First-principles data

* cubic CuNaFr₂F₆ (space group Fm-3m, #225): r2SCAN volume 17.1 Å³/atom
* triclinic InAg₃F₈ (space group P1, #1): r2SCAN bulk over shear modulus 3.60, longitudinal sound speed 3.07 km/s, transverse sound speed 1.38 km/s, mean sound speed 1.56 km/s, Debye temperature 180 K, minimum lattice thermal conductivity 0.49 W/(m K)
* monoclinic Sr₃B₆O₁₁F₂ (space group P2₁, #4): r2SCAN mean Bader basin volume (Sr) 17.1 Å³, mean Bader basin volume (B) 1.3 Å³, mean Bader basin volume (O) 13.5 Å³, mean Bader basin volume (F) 17.6 Å³
* tetragonal Al₂Cu₄Pd (space group I4/mmm, #139): r2SCAN shear modulus 47.1 GPa, Young's modulus 128 GPa, Poisson ratio 0.36, density 7.78 g/cm³, hydrostatic bulk modulus 158 GPa, universal anisotropy index 7.9
* monoclinic YbBaI₄ (space group P2/m, #10): r2SCAN+rVV10 theoretical band gap 0.63 eV
* monoclinic Al₃Cr₄Hf₂C₃ (space group C2/c, #15): r2SCAN elastic constant (C11) 333 GPa, elastic constant (C12) 51.1 GPa, elastic constant (C13) 67.5 GPa, elastic constant (C22) 337 GPa, elastic constant (C23) 70.1 GPa, elastic constant (C33) 314 GPa
* tetragonal Ga₃AuPt₄Ca₂ (space group P-4m2, #115): r2SCAN reflectance (450 nm) 51 %, reflectance (550 nm) 59 %, reflectance (633 nm) 61 %, reflectance (650 nm) 62 %
* CoIr3 (space group Pmmm): r2SCAN sizes of spin moments (with spin-orbit coupling, Co) 1.85 μB
* cubic Ge₃Sb₄O₁₂ (space group I-43d, #220): r2SCAN gap slope with pressure -29.8 meV/GPa, theoretical gap slope with log volume 1.09 eV, theoretical least direct gap slope with log volume 1.01 eV, hydrostatic bulk modulus 36.5 GPa
* ScO (space group Fm-3m): r2SCAN plasma frequency 7.76 eV, rms Fermi velocity 7.53 ×10⁵ m/s, resistivity times mean free path 6.44 ×10⁻¹⁶ Ω m²
* tetragonal nickel(II) metaborate (space group I-42d, #122): r2SCAN+U formation energy -2.23 eV/atom
* Co3RuIr4 (space group P4/mmm): r2SCAN states at the Fermi level per eV per atom of its element (Co 3d) 1.19, states at the Fermi level per eV per atom of its element (Ru 4d) 0.90, states at the Fermi level per eV per atom of its element (Ir 5d) 0.78